TaNb5As2P4 (Cm) | DFT (r2SCAN) | a-axis length: 12.02 angstrom | cell parameter along the b axis: 3.376 angstrom | c-axis lattice parameter: 10.14 angstrom
beta-TaNO (P21/c), (110) surface, 7.0 Å film | DFT (LDA) (remark: doubtful: it includes the strain energy of another functional's geometry) | E_surf: 2.1 J/m^2